First-principles data

compound  space group  system  theory  remark  result
Ta6C  P-31m, no. 162  -  HSEsol  -  density of states within about 0.2 eV of the Fermi level 0.645 states/eV per atom
SnTa3Si  Cmmm, no. 65  -  DFT-PBEsol  doubtful  density of states within about 0.2 eV of the Fermi level 0.575 states/eV per atom
InVHf2  P4/mmm, no. 123  (001) biaxial strain, ε_∥ = +1%, ε_⊥ = 0  optB88-vdW  -  density of states within about 0.2 eV of the Fermi level 1.108 states/eV per atom; mean Fermi velocity 2.742 10⁵ m/s
Y2SiGe  Amm2, no. 38  -  WC  -  density of states within about 0.2 eV of the Fermi level 0.496 states/eV per atom; mean Fermi velocity 4.498 10⁵ m/s
TlMg7  P-6m2, no. 187  -  vdW-DF2  -  density of states within about 0.2 eV of the Fermi level 0.424 states/eV per atom
Ir2Nb  C2/m, no. 12  -  DFT-r2SCAN  -  density of states within about 0.2 eV of the Fermi level 0.848 states/eV per atom; shear modulus (Hill average) 114.3 GPa; Young's modulus (Hill average) 302.9 GPa; Poisson's ratio (Hill average) 0.325; longitudinal speed of sound in a polycrystal 5.059 km/s; transverse speed of sound in a polycrystal 2.576 km/s
Y4STe5  C2/m  on the lattice of Sc4STe5  BEEF-vdW  -  density of states within about 0.2 eV of the Fermi level 0.310 states/eV per atom
CuMo  Pmma, no. 51  -  DFT-r2SCAN  -  density of states within about 0.2 eV of the Fermi level 0.683 states/eV per atom; mean Fermi velocity 3.952 10⁵ m/s
LiFe3C  Pm-3m  -  DFT-r2SCAN  -  density of states within about 0.2 eV of the Fermi level 0.784 states/eV per atom; spin polarisation near the Fermi level -65.43 %; largest spin moment on one atom 2.748 μB
silver(II) fluoride  Immm, no. 71  -  PBEsol+D3(BJ)  -  density of states within about 0.2 eV of the Fermi level 0.599 states/eV per atom; mean Fermi velocity 1.929 10⁵ m/s
Ru2LaSrGe2  P4mm, no. 99  [100]–[001] shear strain: +6.75%  optB88-vdW  -  density of states within about 0.2 eV of the Fermi level 0.728 states/eV per atom
Ir3CuAl4  P2/m  -  DFT-r2SCAN  -  density of states within about 0.2 eV of the Fermi level 0.323 states/eV per atom
FeIr5Ta2  Amm2, no. 38  -  DFT-PBEsol  -  density of states within about 0.2 eV of the Fermi level 0.650 states/eV per atom; spin polarisation near the Fermi level -28.85 %
Pt3OsY2Si4  P-4m2, no. 115  (001) biaxial strain, ε = +1.2%  r²SCAN-L  -  density of states within about 0.2 eV of the Fermi level 0.301 states/eV per atom
VRe2  Fd-3m  -  LDA (VWN)  -  density of states within about 0.2 eV of the Fermi level 1.575 states/eV per atom; spin polarisation near the Fermi level 0.44 %; largest spin moment on one atom 0.256 μB
tantalum disilicide  Cmcm, no. 63  -  OFR2  -  density of states within about 0.2 eV of the Fermi level 0.391 states/eV per atom